First-principles data

Task: estimate the PBE result for a (110)-oriented surface of CdScMgSr in P4mm (7.8 Å thick layer).
Answer: electronic density of states near the Fermi level (within about 0.2 eV) 1.195 states/eV per atom

Task: estimate the PBE result for ScVGe2Si2 in Amm2.
Answer: calculated bandgap 0.00 eV

Task: estimate the vdW-DF-cx result for a (010)-oriented surface of Si3CSn2 in Imm2 (5.9 Å thick layer).
Answer: work function φ 4.53 eV

Q: What does PBE0 give for a Sb-for-Si substitution in ordered BeSi0.5Ge0.5As2 in I-4 (1 out of 5)?
A: The calculated energy of the lowest unoccupied state relative to the highest occupied state is 0.000 eV.